Computed values

slab model of the orthorhombic Pbcn ZrO2 (100) surface (free-standing, 6 cation layers), indexed on a 5.0 × 5.6 × 5.2 Å cell, with 1 × (O replaced by 2 F) on each face per 29 Å² cell | r²SCAN+rVV10 (remark: not checked against measurements; the Pbcn crystal isn't quite a minimum) | separation of cation layers 1 and 2 (layer 1 outermost, mean of the two faces) 2.364 angstrom | separation of cation layers 2 and 3 (layer 1 outermost, mean of the two faces) 2.595 angstrom | separation of cation layers 3 and 4 (layer 1 outermost, mean of the two faces) 2.389 angstrom